First-principles data

DFT (r2SCAN) gives PdCuAu5 [Cmmm, No. 65] a DOS at the Fermi level of 0.31 per eV per atom.
DFT (r2SCAN) gives Ta4GaGeC2 [P-6m2] a DOS at the Fermi level of 0.34 per eV per atom.
DFT (r2SCAN) gives Nb2VB2 [P4/mbm, No. 127] a DOS at the Fermi level of 0.32 per eV per atom.
DFT (r2SCAN) gives Sr2RhPdGa4 [Amm2, No. 38] a DOS at the Fermi level of 0.45 per eV per atom.
DFT (r2SCAN) predicts that Y5ZnS4 [I4/m, No. 87] has a DOS at the Fermi level of 0.31 per eV per atom.
DFT (r2SCAN) predicts that LaMg3In2 [Immm, No. 71] has a DOS at the Fermi level of 0.22 per eV per atom.
DFT (r2SCAN) gives Ti2ZnC [P6_3/mmc, No. 194] a DOS at the Fermi level of 0.51 per eV per atom.
DFT (r2SCAN) gives HfPdAg [I4mm, No. 107] a DOS at the Fermi level of 0.35 per eV per atom.
DFT (r2SCAN) predicts that BaCaAu2Al2 [P-3m1, No. 164] has a DOS at the Fermi level of 0.66 per eV per atom.
DFT (r2SCAN) gives V6Mo3Mn [P21/m] a DOS at the Fermi level of 0.81 per eV per atom.
DFT (r2SCAN) gives NiGa5 [I4/mcm, No. 140] a DOS at the Fermi level of 0.21 per eV per atom.
DFT (r2SCAN) predicts that Ti2MoPd [Fm-3m, No. 225] has a DOS at the Fermi level of 0.43 per eV per atom.
DFT (r2SCAN) predicts that Sc4NSe3 [Cmmm] has a DOS at the Fermi level of 0.43 per eV per atom.
DFT (r2SCAN) predicts that MnFeAs4 [P2/m, No. 10] has a DOS at the Fermi level of 0.088 per eV per atom.
DFT (r2SCAN) gives LaCu5Ag [Pnma, No. 62] a DOS at the Fermi level of 0.44 per eV per atom.
DFT (r2SCAN) gives Nb4Mo3Mn [P4/mmm, No. 123] a DOS at the Fermi level of 0.61 per eV per atom.